DFT results

Sn at the coincidence interface of Cu(111) with N-terminated wurtzite AlN(000-1), one solute atom per 0.72 nm², matched at 13:9 surface cells, rotated by 13.9°, AlN strained by -2.2% and -2.2% / RPBE (remark: the same calculation in r2SCAN missed its lab check; an idealized interface, with no sites tried inside the AlN; the fracture surfaces are metastable; the conductor would break within itself first) / change in Griffith work of interfacial separation per solute atom (Rice-Wang, negative if embrittling), solute on the copper fracture surface -0.83 eV